Calculated properties

Ru(0001) on Ta-ended Ta2AlC(0001) (211 MAX structure) by r2SCAN+rVV10 → interface distance d_int 2.28 angstrom
Fm-3m Rb2Se(111) on P4mm PbTiO3(100) by r2SCAN+rVV10 → W_sep 0.52 J/m^2, shortest interatomic distance across the interface 2.47 angstrom, dipole-induced potential shift at the interface -1.24 eV
amorphous Hf0.7Al0.3O1.35N0.34 on InP by DFT (r2SCAN) (remark: a learned potential made the glass; this method failed its lab check) → dielectric layer mass density 7.747 g/cc, gate dielectric optical permittivity ε_opt 4.285
Pt(111)/baddeleyite-type ZrO2(111) by r2SCAN+rVV10 (remark: this method failed a lab check: a work of adhesion's change between two substrates) → W_sep 1.22 J/m^2, W_adh (upper limit 2 × metal surface energy) 1.22 J/m^2, angle of contact 115 °